When neptunium(IV) fluoride (space group I422) is calculated with LAK, the computed minimum direct gap minus fundamental gap with the LAK functional is 0.18 eV.
We ran LAK on MgBe2As2 (space group P-3m1) and found that its computed minimum direct gap minus fundamental gap with the LAK functional is 2.13 eV.
When barium monoferrite (space group P6322) is calculated with LAK, the computed minimum direct gap minus fundamental gap with the LAK functional is 0.04 eV.